r²SCAN run on tetragonal Mn2Ti2CSi2 (#139), lattice fixed to that of Mn2Zr2CSi2 finished: net spin moment = 0.88 Bohr magnetons per atom
CAM-B3LYP run on monoclinic Pt5PdS12 (#12), +0.8% uniaxial strain parallel to [100] finished: computed E_g^dir = 3.755 eV
r²SCAN run on Hf8Cr (I4/mmm), on the lattice of Nb8Cr finished: avg. NN distance r_NN = 2.742 Å, Hf-site bond distance averaged over the first neighbor shell = 2.945 Å
DFT-LDA run on C5H4N2O2 (P21/m), at 2 GPa (remark: doubtful) finished: CBM effective mass = 3.05 m₀
GGA-PBEsol run on rhombohedral GeBi2Se4 (#166) finished: a-axis lattice constant = 3.859 Å, lattice parameter c = 40.10 Å, calculated density = 7.769 g cm⁻³, avg. NN distance r_NN = 2.782 Å, shortest Se–X distance (X in the first shell) = 2.674 Å, largest Se–ligand distance in the first coordination shell = 3.001 Å
PET-OMAD-S (machine-learned potential) run on Zr2InN (R3m) finished: elastic stiffness coefficient c44 = 68.45 GPa, VRH Poisson's ratio = 0.265, longitudinal sound velocity v_l (polycrystalline) = 5.425 km/s, polycrystalline shear wave velocity = 3.067 km/s, Debye temperature from elastic constants = 394.5 K
MACE-MPA-0 (machine-learned potential) run on orthorhombic Ga3BP4 (#38) finished: shear modulus (VRH average) = 43.32 GPa, Hill Young's modulus E_H = 111.1 GPa, VRH Poisson's ratio = 0.282, calculated Vickers hardness (empirical relation) = 6.541 GPa, longitudinal sound velocity v_l (polycrystalline) = 6.068 km/s, polycrystalline shear wave velocity = 3.343 km/s
GGA-PBEsol run on TiPd2 (I4/mmm), +1.5% uniaxial strain along [100] finished: computed E_gap = 0.00 eV
MACE-MPA-0 (machine-learned potential) run on trigonal TiNi2Si6 (#164), -1% (0001) biaxial strain finished: E_strain = 2.192 meV/atom, mean in-plane normal stress in the tension-positive convention = -2.422 GPa
HSE run on trigonal PbHg2S3 (#156) (remark: doubtful) finished: direction-averaged hole mass m_h (harmonic mean) = 0.716 m₀
HSE06+D3(BJ) run on monoclinic C2As2F12N2Te4 (#14) (remark: without LO-TO splitting) finished: ω_max(Γ) = 2458 cm⁻¹
r²SCAN run on tetragonal Cu3SbTe4 (#121), +3% (001) biaxial strain finished: average DOS within approximately ±0.2 eV of the Fermi level = 0.319 states/eV per atom, E_strain = 9.187 meV/atom, mean in-plane normal stress in the tension-positive convention = 1.757 GPa
r2SCAN+SOC run on orthorhombic TcPt3O6 (#65), -1.5% (010) biaxial strain finished: average DOS within approximately ±0.2 eV of the Fermi level = 0.375 states/eV per atom, E_strain = 6.164 meV/atom, mean in-plane normal stress in the tension-positive convention = -5.707 GPa
optB88-vdW run on LaSn2BiO6 (R-3), +0.5% uniaxial strain along [11-20] finished: direction-averaged hole mass m_h (harmonic mean) = 1.417 m₀
optB86b-vdW run on orthorhombic Zn3MnO4 (#47) finished: net spin moment = 0.00 Bohr magnetons per atom
AM05 run on hexagonal NiAuPd3Ag (#187) finished: net spin moment = 0.19 Bohr magnetons per atom
HSE run on monoclinic MgSn5S6 (#12) finished: calculated density = 4.696 g cm⁻³, avg. NN distance r_NN = 2.688 Å, a-axis lattice constant = 7.103 Å, b-axis lattice constant = 12.04 Å, lattice parameter c = 7.077 Å, β angle of the conventional unit cell = 108.8 °
BEEF-vdW run on trigonal La2CI2 (#164) finished: atomic volume = 33.5 Å3/atom
GGA-PBEsol run on tetragonal Fe4PtPd3 (#123) finished: atomic volume = 13.3 Å3/atom
r²SCAN run on tetragonal CaCuZn2Se4 (#121), +1.2% uniaxial strain parallel to [110] finished: E_strain = 0.303 meV/atom, uniaxial stress (tension positive) = 0.269 GPa
PET-OMat-S (machine-learned potential) run on rhombohedral ordered Si0.5Ge0.5 (#160) finished: heat of formation = 0.02 eV per atom
GGA-PBEsol run on trigonal Mg2SnS4 (#164) finished: atomic volume = 21.5 Å3/atom
GGA-PBEsol run on tetragonal Cr2FeGaN (#123) finished: B_0 = 247 GPa
r²SCAN run on La4Pd3Rh (P-1), -2% biaxial strain in the (001) plane finished: atomic volume = 24.8 Å3/atom